DFT results

At the r²SCAN+rVV10 level, the reaction W-O + HBr → W-Br + H-O of one molecule with one W-O bond in amorphous phase of WO3 (after reaction, site: 1.76 Å W–O bond selected for low product energy, W coordinated by 5 O, leaving O by 2 W, angle to the bond 126°) (remark: a learned potential made the glass; its cells are open ones, with large voids; the molecule splits at another bond first) shows an internuclear distance r between the attacked tungsten and the leaving oxygen of 2.28 angstrom, a separation between the W under attack and the incoming molecule's Br of 2.49 angstrom, a separation between the incoming molecule's Br and the transferred H of 2.76 angstrom and an O···H distance (leaving atom to transferred atom) of 0.97 angstrom.